{"compound": "a-InGaZnO4 (low density, 5.53 g/cc)", "system": "Ga atom (bonded to 4 O; 3.09 Å from the defect) at an O vacancy holding two H (charge 0; as two H on metals; the missing O was bonded to 1 In, 1 Ga and 1 Zn; nearest metals Zn at 2.6 Å, In at 2.6 Å, Ga at 2.7 Å, Zn at 2.9 Å and Zn at 3.2 Å)", "method": "r2SCAN", "remark": "such values missed their lab check; a learned potential made the glass", "quadrupole interaction constant C_Q of the ⁷¹Ga nucleus [MHz]": 12.4, "EFG asymmetry parameter η": 0.53}
{"compound": "amorphous Ga-Zn oxide (Ga:Zn = 5:1)", "system": "Ga atom (with a share of the trapped electrons; neighbours O at 1.87, 1.91 and 1.97 Å; nearest metal Ga at 2.43 Å; 1.85 Å from the defect) at an O vacancy holding one H (charge -1; as H on metal; the missing O was bonded to 3 Ga; nearest metals Ga at 1.6 Å, Ga at 1.8 Å, Ga at 2.1 Å, Ga at 3.4 Å and Ga at 3.4 Å)", "method": "HSE06 on r²SCAN geometries", "remark": "such values missed their lab check; a learned potential made the glass; metals trap two of the electrons, and in HSE06 such forms are almost never as stable as charge +1", "quadrupole interaction constant C_Q of the ⁷¹Ga nucleus [MHz]": -31.9, "EFG asymmetry parameter η": 0.38}
{"compound": "amorphous Ga2O3", "system": "Ga atom (bonded to 5 O; to 4 O without the defect; 3.56 Å from the defect) at an O vacancy (charge +2; the missing O was bonded to 3 Ga; nearest metals Ga at 1.9 Å, Ga at 2.1 Å, Ga at 2.3 Å, Ga at 3.0 Å and Ga at 3.1 Å)", "method": "HSE06 on r²SCAN geometries", "remark": "such values missed their lab check; a learned potential made the glass; includes a lasting rearrangement of the glass", "quadrupole interaction constant C_Q of the ⁷¹Ga nucleus [MHz]": 16.8}